First-principles data

- MnSe2O6 (space group No. 205): r2SCAN total magnetic moment per atom 0.00 μB/atom